First-principles data

We ran LAK with a full core hole on r²SCAN geometries on an O atom (neighbours Ga at 1.84 Å (which has 4 O), Zn at 2.00 Å (4 O), Zn at 2.10 Å (5 O), Zn at 2.22 Å (5 O)) in non-crystalline InGaZnO4 (melt-quench model no. 5, without defects, 1 eV smearing, energy calibration from the experimental ZnO peak position) (remark: such values missed their lab check; a learned potential made the glass) and found that its O K-edge onset energy (σ = 0.25 Mb) is 532.28 eV, its E_centroid (O K-edge XAS, 528–548 eV) is 538.47 eV, its E_peak (O K-edge XAS, peak 1 of 3) is 534.4 eV, its O K-edge NEXAFS peak energy (2nd peak out of 3) is 541.8 eV and its O K-edge absorption peak energy (3rd of 3 peaks) is 545.6 eV.